Calculated properties

Q: What does DFT-PBEsol give for rhombohedral Rh4SiP [R-3m]?
A: The density of states within about 0.2 eV of the Fermi level is 0.488 states/eV per atom, the shear modulus (Hill average) is 73.94 GPa, the Young's modulus (Hill average) is 201.3 GPa, the elastic constant C11 is 334.8 GPa, the elastic constant C12 is 173.8 GPa and the elastic constant C13 is 213.5 GPa.

Q: What does optB88-vdW give for orthorhombic Cu2GeTe3 [Imm2]?
A: The density of states within about 0.2 eV of the Fermi level is 0.184 states/eV per atom.

Q: What does HISS give for trigonal Ba3SrTa2O9 [P-3m1] (under biaxial strain of +2.4% in the (10-10) plane, other dimensions fixed)?
A: The calculated smallest direct gap is 5.836 eV, the energy relative to the unstrained cell is 12.48 meV/atom and the mean in-plane stress, positive in tension is 5.058 GPa.

Q: What does PET-MAD-S 1.6 (machine-learned potential) give for rhombohedral CdZn4SeTe4 [R3m] (under biaxial strain of +2.4% in the (10-10) plane, other dimensions fixed)?
A: The energy relative to the unstrained cell is 10.76 meV/atom and the mean in-plane stress, positive in tension is 2.391 GPa.

Q: What does DFT-r2SCAN give for monoclinic Zr6Al2GaC3 [C2/m] (-1% equibiaxial strain in (001))?
A: The longest distance from Zr to its first shell of neighbours is 2.294 Å and the strain normal to the (001) plane is 0.597 %.

Task: estimate the r2SCAN+D3(BJ)-ATM result for tetragonal AgInI4 [I-4] (P = 3 GPa).
Answer: volume 34.9 Å³/atom

Task: estimate the DFT-PBEsol result for BaYAgS2Se [Cmcm].
Answer: calculated band gap 1.35 eV

Task: estimate the r2SCAN+D3(BJ)-ATM result for cubic ordered NaCl0.75Br0.25 [Pm-3m].
Answer: mean electronic relative permittivity 2.506, long-wavelength refractive index (mean over directions) 1.583 and birefringence (extraordinary less ordinary index) 0.000

Task: estimate the DFT-PBEsol result for tetragonal La2FeAlO6 [I4/m] (+1.5% equibiaxial strain in (001)) (remark: not the ground state; doubtful: two programs disagree under PBEsol).
Answer: net moment 0.50 μB/atom

Task: estimate the DFT-HSE06 result for tetragonal Ta2PdSb3 [P-4m2].
Answer: volume 20.1 Å³/atom

Task: estimate the MACE-MPA-0 (machine-learned potential) result for rhombohedral BaIr2Ru [R3m].
Answer: bulk modulus 80 GPa

Task: estimate the PET-OMat-S (machine-learned potential) result for half-Heusler ZrRuTe.
Answer: bulk modulus 119 GPa